DFT results

crystal; space group; system; theory; result
LaPt3Al2; Cmcm, No. 63; neutral vacancy on the lanthanum sublattice, vs. pure elements, 24 atoms/cell; DFT (r2SCAN); E_f 4.8 eV
PdAuIn2; Fm-3m; -; DFT (PBEsol); ΔH_f -0.3 eV per atom
NbCrN; P4/nmm; -; DFT (PBEsol); electronic density of states near the Fermi level (within about 0.4 eV) 0.394 states/eV per atom
CaTaGe; P4/nmm, No. 129; (101)-oriented surface, 7.2-Å-thick slab; optPBE-vdW; electronic density of states near the Fermi level (within about 0.2 eV) 0.855 states/eV per atom